compound  space group  method  result
cubic ZrVF6  Fm-3m, cubic  HSE06  calculated least direct gap 3.27 eV
NaMgSb  P4/nmm  HSE06  calculated band gap 1.6 eV